gaseous GeH3(vinyl) was studied in PBE0-D3(BJ), where its dipole moment equals 0.58 D, its HOMO energy equals -7.93 eV, its calculated HOMO-LUMO gap equals 7.56 eV, its zero-point energy equals 171.3 kJ/mol, its standard entropy at 298 K equals 299 J/(mol K) and its harmonic wavenumber of the strongest infrared band equals 2140 cm-1.

Within ωB97M-V//ωB97X-D3(BJ), the dissociation of gaseous ReO3(OH)⁺ into ReO2(OH) and O⁺ (remark: not checked against measurements) is found to have a dissociation energy at 0 K of 7.81 eV.

Within transition-state theory on rev-vdW-DF2//r2SCAN+rVV10, the reaction Ru(C6H6)(chd) → C12H13Ru* + H* (by C-H scission; Ru(C6H6)(chd) = (benzene)(1,3-cyclohexadiene)ruthenium) at a full inhibitor layer of bis(dimethylamino)dimethylsilane (bound by SiMe2(NMe2)2 → SiC6H17N2* + ½ H2; 1.9 per nm²) on clean Ru(0001) surface (1.57 nm² cell, gas at 10 Pa) (remark: not checked against measurements; an unconfirmed saddle; the inhibitors move aside, over an unknown barrier; with estimated vibrations) is found to have a Arrhenius activation energy of the reaction from the adsorbed state (250 °C) of 0.80 eV, a log10 of the rate constant of the reaction from the adsorbed state in s⁻¹ (250 °C) of 5.2, a log10 of the reverse rate constant in s⁻¹ (250 °C) of 5.8 and a log10 of the reaction probability per collision (250 °C) of -7.6.

Within PBE0-D3(BJ)//ωB97X-D3(BJ), e + NOI → O + NI+ + 2e (dissociative ionization, gas phase) (remark: not checked against measurements) is found to have a thermochemical threshold energy at 0 K of 15.33 eV.

gaseous Ta(SH) (name: (sulfanyl)tantalum) was studied in ωB97M-V//ωB97X-D3(BJ), where its Ta 5d share of the extra electron's orbital in the relaxed anion equals 97 % and its root-mean-square radius of the extra electron's orbital in the relaxed anion equals 1.5 Å.

Within r2SCAN+rVV10//rev-vdW-DF2, the breakup of surface-bound NH2N into surface-bound NH2 and N fragments on (10-11)-oriented, N-terminated epsilon-phase TaN (remark: not checked against measurements) is found to have a reaction energy (each species adsorbed separately) of -2.32 eV.

Within r2SCAN meta-GGA, an O atom (bonded to 3 Ga; 3.42 Å from the defect) (the lower in coupling of 2 such) at an O vacancy holding one H (charge +1; as H on metal; the missing O was bonded to 2 Ga and 1 Zn; nearest metals Ga at 1.9 Å, Ga at 2.0 Å, Ga at 3.2 Å, Ga at 3.3 Å and Zn at 3.5 Å) in amorphous Ga-Zn mixed oxide with a molar Ga-to-Zn ratio of 5:1 (remark: such values missed their lab check; a learned potential made the glass) is found to have a quadrupole coupling C_Q of ¹⁷O of 5.41 MHz and a field-gradient asymmetry η of 0.32.

Within HSE06 hybrid DFT, N_O in a-InGaZnO4 (mean over 3 sites with 3 In + 1 Ga around the replaced O) (remark: a learned potential made the glass; not checked against measurements, and a related check on crystals missed; the RPA puts such levels lower in energy) is found to have a transition level below conduction band (+1/-1) of 1.01 eV.

the gas-phase dissociative electron attachment e⁻ + AlCl(OiPr) → AlCl + OiPr⁻ was studied in r2SCAN-D4//ωB97X-D3(BJ) (remark: not checked against measurements), where its thermochemical threshold energy at 0 K equals 1.34 eV.

Within r2SCAN+rVV10, the reaction Si-OH + H2O → Si-OH + H2O of one molecule with one Si-OH bond in amorphous Si36O75H6 cell representing SiO2 with one OH per six silicon atoms (at one 1.62 Å bond picked as typical, with the attacked Si bonded to 4 O, and the leaving O to 1 H and 1 Si at an angle of 118° to the bond) (remark: barely checked against measurements; the glass is a bond-switching model; probably about 0.2 eV too low, to judge by coupled cluster on molecules; the highest of 2 saddles) is found to have a transition-state energy (relative to the free gas and the empty glass) of 0.90 eV and an activation barrier (from the molecule's lowest state beside the bond) of 1.47 eV.

the reaction Si2H6* + Cl* → SiH3SiH2* + HCl* on the Cu(111) surface was studied in harmonic transition-state theory on r2SCAN+rVV10//rev-vdW-DF2 (remark: the same calculation in rev-vdW-DF2 missed its lab check on barriers), where its log10 of the backward rate constant in s⁻¹ (300 °C, per site at unit coverages) equals 11.8.

Within RPBE//r2SCAN+rVV10, the reaction PH3(g) + H* → PH2* + H2(g) (exchange with a surface group; the two bonds swap partners) at a surface Si atom at a step's edge on Si(001)-(2×1):H with non-rebonded SB steps (4.73 nm² cell) (remark: not checked against measurements) is found to have an adsorption energy before reaction (negative if bound) of 0.12 eV, a reaction energy (from the separated reactants to the separated products) of 0.29 eV, a reaction energy (from the separated reactants to the adsorbed products, before desorption) of 0.38 eV and a desorption energy of the gaseous product of -0.09 eV.

e + GeCl2Br2 → Cl + GeClBr2+ + 2e (dissociative ionization, gas phase) was studied in CCSD(T)//ωB97X-D3(BJ) (remark: not checked against measurements), where its thermochemical threshold energy at 0 K equals 11.91 eV.

Within HSE06 hybrid DFT, an O vacancy near the interface of SiO2 on Si0.75Ge0.25(001) strained to Si (2.7 Å into the amorphous SiO2 from interface 1, at a site bonded to 2 Si) (remark: one site in one model; one charge is only metastable; not converged with the cell's size; this method missed its lab check; includes rebonding) is found to have a mass-weighted displacement ΔQ between the charge states (+2/0) of 14.2 amu^½ Å.

Within CCSD(T)//ωB97X-D3(BJ), gaseous MnO2 (name: manganese dioxide) (remark: not checked against measurements; spin-contaminated; a ground state's spin is unsure) is found to have an adiabatic ionization energy of 10.02 eV.

Si-Si oxidation in the Si(OH)2F-SiH3 silicon cluster model by H2O2(aq) (3 further explicit waters, etchant at 1 mol/L, multistep oxidation) was studied in PBE0-D3(BJ)/SMD//B3LYP-D4 (remark: this method missed its lab check; in ωB97M-V/SMD it lies below a neighboring minimum, so is no barrier from that side), where its Gibbs energy of the first transition state relative to the separated reactants (Si-O forms and H transfer, 25 °C) equals 44.2 kJ/mol.

Within ωB97M-V//ωB97X-D3(BJ), gaseous Bi(vinyl)⁻ (anion of: vinylbismuth) is found to have a ground-state spin multiplicity of 2.

Ti(HBr)(NH2)Br(ads) → Ti(NH2)Br(ads) + HBr(ads) on mixed-terminated (N/Ti) TiN(100) was studied in harmonic transition-state theory on r2SCAN+rVV10//rev-vdW-DF2 (remark: the same calculation in rev-vdW-DF2 missed its lab check on barriers; freeing the products takes more than this barrier; a reactant or product has no intact minimum), where its log10 of the forward rate constant in s⁻¹ (200 °C) equals 11.6, its log10 of the forward rate constant in s⁻¹ (300 °C) equals 11.8 and its log10 of the forward rate constant in s⁻¹ (400 °C) equals 12.0.

Within HSE06 hybrid DFT, a H interstitial defect in monoclinic zirconium oxide (net spin 1 μB at charge 0 and 0 μB at charge -1, in a metastable form at charge 0) (remark: one charge is never the lowest (negative U); the host also self-traps holes; such barriers missed their lab check, and real ones can be far lower) is found to have a classical capture barrier from the configuration-coordinate curves (hole capture at charge -1) of 0.30 eV and a Marcus capture barrier (hole capture at charge -1) of 0.09 eV.

Within DD-RSH-CAM, a Ba atom occupying a Ti lattice site in rutile titania [No. 136] is found to have a distance from the Ba atom to its nearest neighbour, O (charge 0) of 2.37 Å, a displacement of the Ba atom from the lattice site (charge 0) of 0.61 Å, a distance from the Ba atom to its nearest neighbour, O (charge -2) of 2.34 Å and a displacement of the Ba atom from the lattice site (charge -2) of 0.28 Å.

self-trapped holes (peroxide, charge state +2) in amorphous In-Zn-O (In:Zn = 1:3) (on atoms within a few Å of an O site at the top of the valence band, originally bonded to Zn at 1.90 Å, Zn at 1.92 Å, Zn at 2.01 Å, Zn at 2.06 Å) was studied in HSE06 hybrid DFT (remark: a learned potential made the glass; not checked against measurements, and a related check on crystals missed; one site in one model), where its transition level below conduction band (+2/0) equals 1.54 eV and its transition level above valence band (+2/0) equals 0.60 eV.

polar orthorhombic (Pca21) ZrO2 with Ta on 3.12% of the cation sites and N on 1.56% of the anion sites (stress-free, one quasi-random Zr31TaO63N cell, lowest unconstrained path found for polarization reversal in 32 formula units) was studied in DFT (PBEsol) (remark: not checked against measurements; its saddle is one of uniform reversal), where its switching barrier equals 40.6 meV per formula unit.

Within HSE06 hybrid DFT, an As DB (backed by 2 Ga) near the Al2O3/GaAs(001) interface (As-terminated GaAs) (0.7 Å into the GaAs from interface 1, the upper As-terminated (001) face of GaAs against Al2O3, total charge 0, reaction: among the atoms of As• + HF, a step that breaks As-As, O-Al and F-H and forms As-H, As-As and Al-F) (remark: one path at one site in one model; a more direct path may be much lower; an end point may not be fully relaxed; may include a change elsewhere in the stack; not checked against measurements) is found to have a forward barrier of 0.30 eV.

the gas-phase dissociation YH(vinyl)2⁺ (rearranged) → YH(vinyl)⁺ + C2H3 was studied in ωB97M-V//ωB97X-D3(BJ) (remark: not checked against measurements), where its dissociation energy at 0 K equals 3.69 eV.

the first TS on the Si-N cleavage pathway for HF2⁻ attack on the silicon nitride model cluster Si(NH2)(OH)2-NHSiH3 (solvent: water) (3 further explicit waters, etchant at 1 mol/L, associative path; at this point: Si-F forms) was studied in B3LYP-D4/C-PCM, where its Si-N distance (bond to the leaving group) equals 1.694 Å, its magnitude of the imaginary frequency equals 134 cm-1, its Si-F distance (forming bond) equals 2.388 Å and its angle between the forming bond and the bond to the leaving group equals 80 degrees.

A Mo-on-Si antisite defect in C11b moly disilicide was studied in DFT (PBEsol) (remark: not checked against measurements), where its change in formation energy at a hydrostatic volume change of -1.5% equals 134 meV, its change in formation energy at a hydrostatic volume change of +1.5% equals -129 meV, its change in formation energy at -2% biaxial strain in the (001) plane equals 178 meV, its change in formation energy at +2% biaxial strain in the (001) plane equals -263 meV, its change in formation energy at -1% strain under uniaxial stress along [100] equals 20 meV and its change in formation energy at +1% strain under uniaxial stress along [100] equals -67 meV.

Within HSE06 hybrid DFT, an O-on-N antisite defect in disilicon dinitride oxide [No. 36] (in its lowest form at each charge) (remark: not checked against measurements) is found to have a change in formation energy at a hydrostatic volume change of -1.5% (charge +1, Fermi level at the valence band top) of -67 meV, a change in formation energy at a hydrostatic volume change of +1.5% (charge +1, Fermi level at the valence band top) of 58 meV, a change in formation energy at -2% biaxial strain in the (001) plane (charge +1, Fermi level at the valence band top) of -167 meV, a change in formation energy at +2% biaxial strain in the (001) plane (charge +1, Fermi level at the valence band top) of 95 meV, a change in formation energy at -1% strain under uniaxial stress along [100] (charge +1, Fermi level at the valence band top) of -28 meV and a change in formation energy at +1% strain under uniaxial stress along [100] (charge +1, Fermi level at the valence band top) of 28 meV.

Within LAK, Cu2Si2Y [No. 139] (remark: not checked against measurements) is found to have a Fermi surface area summed over both spins of 18.6 Å⁻², a mean Fermi velocity of 8.26 ×10⁵ m/s and a density of states at the Fermi level of 0.233 states/(eV atom).

Within PBE0-D3(BJ)//ωB97X-D3(BJ), dissociative ionization of gaseous PO2(OH) into PO(OH) + O⁺ + 2 e⁻ by electron impact (remark: not checked against measurements) is found to have a thermochemical threshold energy at 0 K of 18.75 eV.

Within CCSD(T)//ωB97X-D3(BJ), the gas-phase dissociative electron attachment e⁻ + AuCl(CNMe) → AuCl + CNMe⁻ (as loosely held pieces) (CNMe: methyl isocyanide) (remark: not checked against measurements) is found to have a thermochemical threshold energy at 0 K of 2.98 eV.

Within r2SCAN meta-GGA, a H interstitial defect in monoclinic hafnium dioxide [No. 14] (charge +1, atom: O with 1 H at 0.98 Å and 3 Hf at 2.18 to 2.28 Å, 1.0 Å from the defect) is found to have a Bader charge of O (ground state) of -1.34 e and a change in the Bader charge of O (from the perfect crystal) of -0.05 e.

Within PBEsol ΔSCF on r2SCAN+rVV10 geometries, a C atom (in C4F5; bonded to F and C, and to N of the surface) of reacted hexafluorobutadiene (split into C4F5 (on N) and F (on Si)) on amorphous Si3N4 (NH2: 4.3 nm⁻², NH: 4.3 nm⁻²) (coverage 0.86 per nm²) (remark: its lab check passed, but had no case like this; one small patch, and a learned potential made the glass; the surface is metastable, as it has a lower form; other products may be lower) is found to have a core-level C 1s binding energy (from the vacuum level of the adsorbate-free surface, calibrated to one measured line) of 291.97 eV.